* tantalum (Ta) (P42/mnm, No. 136), Mn dissolved: r²SCAN (remark: this method missed its lab check) equilibrium activation energy of diffusion as an interstitial, from its most stable site 3.45 eV
* CoSi2 (Fm-3m), dissolved In, rich limits set by the pure elements or spontaneous vacancies, ignoring other compounds: RPBE on r²SCAN geometries (remark: not checked against measurements) equilibrium activation energy of diffusion as an interstitial, from its most stable site (Co-rich) 4.03 eV, equilibrium activation energy of diffusion as an interstitial, from its most stable site (Si-rich) 3.41 eV
* titanium monosilicide (TiSi) (Pnma, No. 62), Be dissolved, rich limits from the elemental reference phases or the onset of spontaneous vacancy formation, neglecting secondary compound phases: r²SCAN (remark: not checked against measurements) equilibrium activation energy of diffusion as an interstitial, from its most stable site (Ti-rich) 5.07 eV, equilibrium activation energy of diffusion as an interstitial, from its most stable site (Si-rich) 3.46 eV
* niobium disilicide (NbSi2) (P6222, No. 180), Pd dissolved, rich limits from the elemental reference phases or the onset of spontaneous vacancy formation, neglecting secondary compound phases: RPBE on r²SCAN geometries (remark: not checked against measurements) equilibrium activation energy of diffusion as an interstitial, from its most stable site (Nb-rich) 3.60 eV, equilibrium activation energy of diffusion as an interstitial, from its most stable site (Si-rich) 3.57 eV
* zirconium carbide (ZrC) (Fm-3m, No. 225), Sn dissolved, rich limits from the elemental reference phases or the onset of spontaneous vacancy formation, neglecting secondary compound phases: r²SCAN (remark: not checked against measurements) equilibrium activation energy of diffusion as an interstitial, from its most stable site (Zr-rich) 7.42 eV, equilibrium activation energy of diffusion as an interstitial, from its most stable site (C-rich) 8.43 eV
* molybdenum mononitride (MoN) (Pnma, No. 62), V dissolved, rich limits from the elemental reference phases or the onset of spontaneous vacancy formation, neglecting secondary compound phases: r²SCAN (remark: not checked against measurements; the perfect host can distort, which makes this less sure; this route is in doubt) equilibrium activation energy of diffusion as an interstitial, from its most stable site (Mo-rich) 8.99 eV, equilibrium activation energy of diffusion as an interstitial, from its most stable site (N-rich) 10.02 eV
* titanium disilicide (TiSi2) (Cmcm, No. 63), Fe dissolved, rich limits from the elemental reference phases or the onset of spontaneous vacancy formation, neglecting secondary compound phases: optB86b-vdW on r²SCAN geometries (remark: not checked against measurements; this route is in doubt) equilibrium activation energy of diffusion as an interstitial, from its most stable site (Ti-rich) 3.83 eV, equilibrium activation energy of diffusion as an interstitial, from its most stable site (Si-rich) 3.64 eV
* tungsten (W) (Pm-3n, No. 223), Si dissolved: PBEsol on r²SCAN geometries (remark: the same calculation in r2SCAN missed its lab check) equilibrium activation energy of diffusion as an interstitial, from its most stable site 5.32 eV